Simulation summary

B2GP-PLYP-D3(BJ)//ωB97X-D3(BJ) predicts that gaseous PtHMe(cod) (name: (1,5-cyclooctadiene)hydrido(methyl)platinum) (remark: not checked against measurements) has a vertical ionization potential of 8.16 eV and an adiabatic IE of 7.83 eV. r2SCAN+rVV10//rev-vdW-DF2 predicts that the reaction Rh(acac)(cod)* → Rh(cyclo[CH2CH2CHCHCH2CHCHCH])(acac)* + H* on Rh(211) precovered with 11.2 H per nm² (1.78 nm² cell, acac: acetylacetonate, cod: 1,5-cyclooctadiene) (remark: the same calculation in rev-vdW-DF2 missed its lab check on clean surfaces' barriers; the clean surface was searched harder than the layer; the slab's lower magnetic state isn't used; it binds differently on the clean surface) has a ΔΔE_TS (covered − clean, each vs. gas phase) of 1.83 eV. PBE0-D3(BJ)/SMD//B3LYP-D4 gives aqueous Si-N bond scission in Si(NH2)F2-NHSiH3 (a cluster representing silicon nitride) by H3PO4 in the presence of H3O⁺ (associative reaction path, 1 M etchant as a preformed complex, 3 added explicit waters) (remark: this method missed its lab check; the change with temperature is unreliable; probably overstates the barrier, as another protonated group would leave first; ωB97M-V's Si-N barriers are far below those from measured etch rates) a per-bond log10 TST rate (rate in s⁻¹) for 1 M preassociated etchant at T = 80 °C of 5.4 and a per-bond log10 TST rate (rate in s⁻¹) for 1 M preassociated etchant at T = 160 °C of 7.0. RPBE//rev-vdW-DF2 predicts that the elementary step CHCH(CH)O* + * → CHCHO* + CH* on Ir(100) (remark: not checked against measurements) has a ΔE of reaction with adsorbates at infinite separation of -1.16 eV.